DFT results

At the r²SCAN level, stannite-type Ag$_2$ZnSnS$_4$ (remark: signs depend on the cell's orientation) shows a piezoelectric stress constant (e$_{14}$) of 0.25 C/m² and a piezoelectric stress constant (e$_{36}$) of 0.20 C/m². According to r2SCAN+rVV10 and r2SCAN, LiC$_5$H$_3$O$_4$N$_2$·H$_2$O in No. 1 (remark: signs depend on the cell's orientation) has a piezoelectric stress constant (e$_{31}$) of -0.26 C/m², a piezoelectric stress constant (e$_{32}$) of -0.24 C/m², a piezoelectric stress constant (e$_{33}$) of -0.29 C/m², a piezoelectric stress constant (e$_{34}$) of -0.15 C/m², a piezoelectric stress constant (e$_{35}$) of -0.07 C/m² and a piezoelectric stress constant (e$_{36}$) of -0.19 C/m². According to r2SCAN+U and HSE06, BiCrAsO$_6$ in No. 5 (remark: signs depend on the cell's orientation) has a piezoelectric stress constant (e$_{34}$) of 1.34 C/m² and a piezoelectric stress constant (e$_{36}$) of 0.50 C/m². According to r²SCAN, half-Heusler YNiSb (remark: signs depend on the cell's orientation) has a piezoelectric stress constant (e$_{14}$) of 0.39 C/m². At the r²SCAN level, YBi$_3$V$_4$O$_{16}$ in No. 21 (remark: signs depend on the cell's orientation) shows a piezoelectric stress constant (e$_{14}$) of -0.19 C/m², a piezoelectric stress constant (e$_{25}$) of 0.19 C/m² and a piezoelectric stress constant (e$_{36}$) of 0.10 C/m². At the r2SCAN and HSE06 level, SrCoOSe in No. 186 (remark: signs depend on the cell's orientation) shows a piezoelectric stress constant (e$_{15}$) of 0.19 C/m², a piezoelectric stress constant (e$_{31}$) of 0.23 C/m² and a piezoelectric stress constant (e$_{33}$) of 0.11 C/m². According to r2SCAN and HSE06, Sr$_2$GdCu$_2$GaO$_7$ in No. 46 (remark: signs depend on the cell's orientation) has a piezoelectric stress constant (e$_{15}$) of -0.20 C/m², a piezoelectric stress constant (e$_{24}$) of -0.04 C/m², a piezoelectric stress constant (e$_{31}$) of -0.29 C/m², a piezoelectric stress constant (e$_{32}$) of 0.04 C/m² and a piezoelectric stress constant (e$_{33}$) of 0.64 C/m². According to r2SCAN+U and HSE06, BaCoRhO$_6$ in No. 1 (remark: signs depend on the cell's orientation) has a piezoelectric stress constant (e$_{11}$) of 0.13 C/m², a piezoelectric stress constant (e$_{12}$) of -0.17 C/m², a piezoelectric stress constant (e$_{13}$) of -0.19 C/m², a piezoelectric stress constant (e$_{14}$) of -0.23 C/m², a piezoelectric stress constant (e$_{15}$) of -0.02 C/m² and a piezoelectric stress constant (e$_{16}$) of 0.16 C/m². According to r2SCAN+rVV10 and r2SCAN, Sr$_2$B$_2$S$_5$ in No. 1 (remark: signs depend on the cell's orientation) has a piezoelectric stress constant (e$_{31}$) of 0.08 C/m², a piezoelectric stress constant (e$_{32}$) of -0.13 C/m², a piezoelectric stress constant (e$_{33}$) of -0.10 C/m², a piezoelectric stress constant (e$_{34}$) of 0.02 C/m², a piezoelectric stress constant (e$_{35}$) of -0.02 C/m² and a piezoelectric stress constant (e$_{36}$) of -0.07 C/m². At the r²SCAN level, Cu$_2$MgSiSe$_4$ in No. 121 (remark: signs depend on the cell's orientation) shows a piezoelectric stress constant (e$_{14}$) of -0.10 C/m² and a piezoelectric stress constant (e$_{36}$) of -0.16 C/m². According to r2SCAN+rVV10 and r2SCAN, S$_4$I$_2$O$_{15}$ in No. 1 (remark: signs depend on the cell's orientation) has a piezoelectric stress constant (e$_{21}$) of 0.05 C/m², a piezoelectric stress constant (e$_{22}$) of 0.02 C/m², a piezoelectric stress constant (e$_{23}$) of -0.03 C/m², a piezoelectric stress constant (e$_{24}$) of 0.04 C/m², a piezoelectric stress constant (e$_{25}$) of -0.07 C/m² and a piezoelectric stress constant (e$_{26}$) of -0.07 C/m². At the r²SCAN level, Sr$_7$CaPd$_2$O$_{12}$ in No. 155 (remark: signs depend on the cell's orientation) shows a piezoelectric stress constant (e$_{11}$) of 0.02 C/m² and a piezoelectric stress constant (e$_{14}$) of 0.01 C/m². At the r2SCAN+U and HSE06 level, Ba3CaMo2O9 in C2 (remark: signs depend on the cell's orientation) shows a piezoelectric stress constant (e$_{34}$) of -0.63 C/m² and a piezoelectric stress constant (e$_{36}$) of -0.13 C/m². At the r2SCAN+rVV10 and r2SCAN level, Cu$_2$MgGeTe$_4$ in No. 121 (remark: signs depend on the cell's orientation) shows a piezoelectric stress constant (e$_{14}$) of 0.01 C/m² and a piezoelectric stress constant (e$_{36}$) of 0.05 C/m². At the r2SCAN+rVV10 and r2SCAN level, 3R-ZrCl$_2$ in No. 160 (remark: signs depend on the cell's orientation) shows a piezoelectric stress constant (e$_{15}$) of 0.00 C/m², a piezoelectric stress constant (e$_{22}$) of 0.04 C/m², a piezoelectric stress constant (e$_{31}$) of 0.01 C/m² and a piezoelectric stress constant (e$_{33}$) of 0.02 C/m². At the r2SCAN+rVV10 and r2SCAN level, MgSnAsP in No. 9 (remark: signs depend on the cell's orientation) shows a piezoelectric stress constant (e$_{31}$) of -0.10 C/m², a piezoelectric stress constant (e$_{32}$) of 0.10 C/m², a piezoelectric stress constant (e$_{33}$) of 0.00 C/m² and a piezoelectric stress constant (e$_{35}$) of 0.02 C/m².